{"compound": "CCHCHCHCC/Ru(0001) adsorption system", "method": "optB88-vdW//rev-vdW-DF2", "remark": "the same calculation in rev-vdW-DF2 missed its lab check", "formation energy (against CH4(g) and H2(g)) [eV]": 5.82}